First-principles data

Formula & System & Method & Remark & Harmonic wavenumber [cm-1] \\
\hline
Q³ α-cristobalite SiO2(101) surface (4.9 SiOH nm⁻²) & band of the Si-O stretch of OH bonded to Si (mixed with the bend of OH bonded to Si; motion of the slab's own bonds; the lower in wavenumber of 2 such; one mode per cell) at the reacting site before the step O-MoCl4* + H2O → O-MoCl3(OH)* + HCl (earlier: MoCl5 binds at O-H and loses Cl as HCl), 1.6 nm² per periodic cell & r2SCAN+rVV10 & such values missed their lab check in r2SCAN+rVV10 & 907 \\